First-principles data

Calculations on bis(cyclopentadienyl)cobalt adsorbed on pristine TiN(100) (supercell area of 1.16 nm²) with transition-state theory on optB88-vdW//r²SCAN+rVV10 (remark: not checked against measurements) yield an Arrhenius desorption activation energy of the intact molecule at 250 °C of 0.85 eV, a decadic logarithm of the molecular desorption rate constant in s⁻¹ at 150 °C of 6.8, a decadic logarithm of the molecular desorption rate constant in s⁻¹ at 250 °C of 8.8, a decadic logarithm of the molecular desorption rate constant in s⁻¹ at 350 °C of 10.0 and a decadic logarithm of the molecular desorption rate constant in s⁻¹ at 450 °C of 11.0. Calculations on bis(ethylcyclopentadienyl)ruthenium adsorbed on amorphous HfO2 with no terminating surface groups (supercell area of 1.19 nm²) with transition-state theory on ωB97M-V//r²SCAN+rVV10 (remark: not checked against measurements; crowded by its periodic images; one patch of a glass that a learned potential made) yield an Arrhenius desorption activation energy of the intact molecule at 250 °C of 1.46 eV, a decadic logarithm of the molecular desorption rate constant in s⁻¹ at 150 °C of 0.1, a decadic logarithm of the molecular desorption rate constant in s⁻¹ at 250 °C of 3.5, a decadic logarithm of the molecular desorption rate constant in s⁻¹ at 350 °C of 5.7 and a decadic logarithm of the molecular desorption rate constant in s⁻¹ at 450 °C of 7.3. Calculations on bis(acetylacetonato)dioxomolybdenum adsorbed on a full inhibitor layer of acetic acid (bound by AcOH → C2H3O2* + ½ H2; 7.4 per nm²) on clean W(110) surface (supercell area of 1.48 nm²) with transition-state theory on rev-vdW-DF2//r²SCAN+rVV10 (remark: not checked against measurements; with estimated vibrations) yield an Arrhenius desorption activation energy of the intact molecule at 250 °C of 0.59 eV, a decadic logarithm of the molecular desorption rate constant in s⁻¹ at 150 °C of 11.5 and a decadic logarithm of the molecular desorption rate constant in s⁻¹ at 250 °C of 12.9. With transition-state theory on rev-vdW-DF2//r²SCAN+rVV10, we obtain for GaCl3 adsorbed on a full inhibitor layer of (dimethylamino)trimethylsilane (bound by SiMe3(NMe2) + H* → SiC3H9* + C2H7N; 2.8 per nm²), less one molecule per cell, on a-SiO2 (4.1 OH/nm²) (supercell area of 1.45 nm²) (remark: not checked against measurements; one patch of a glass that a learned potential made; the slab has a lower form; with estimated vibrations) an Arrhenius desorption activation energy of the intact molecule at 250 °C of 0.89 eV, a decadic logarithm of the molecular desorption rate constant in s⁻¹ at 150 °C of 7.3, a decadic logarithm of the molecular desorption rate constant in s⁻¹ at 250 °C of 9.3 and a decadic logarithm of the molecular desorption rate constant in s⁻¹ at 350 °C of 10.7. With transition-state theory on rev-vdW-DF2//r²SCAN+rVV10, we obtain for TiBr4 adsorbed on a full inhibitor layer of butanethiol (bound by BuSH → C4H9S* + ½ H2; 5.7 per nm²), less one molecule per cell, on bare Ru(0001) (1.57 nm² cell) (remark: not checked against measurements; it binds more strongly between the inhibitors; the adsorbed precursor is ionized, so this holds only at about one per cell; with estimated vibrations) an Arrhenius desorption activation energy of the intact molecule at 400 °C of 0.69 eV, a decadic logarithm of the molecular desorption rate constant in s⁻¹ at 250 °C of 10.1, a decadic logarithm of the molecular desorption rate constant in s⁻¹ at 400 °C of 11.6 and a decadic logarithm of the molecular desorption rate constant in s⁻¹ at 550 °C of 12.6.